DFT-PBE run on barium hexafluorostannate(11-20) surface [R-3], 11.4 Å film finished: average nearest-neighbour interatomic distance = 2.090 Å, slab thickness between the outermost nuclei = 10.46 Å, min. internuclear distance = 1.978 Å
DFT-r2SCAN run on PbS [P63mc], (11-20) surface, 6.2 Å film finished: valence band maximum below the vacuum level = 5.19 eV; vs experiment: PbS (Fm-3m): ionisation energy = 5 eV (photoemission threshold)
DFT-PBEsol run on lead titanium tin oxide Pb3Ti2SnO9 [P4mm], neutral antisite Sn on the Pb sublattice (8-fold site), 30-atom cell, from the pure elements finished: formation enthalpy = 0.15 eV
WC run on InGa3As3Sb [Cm], (010) surface, 4.2 Å film finished: CBM depth below vacuum = 3.71 eV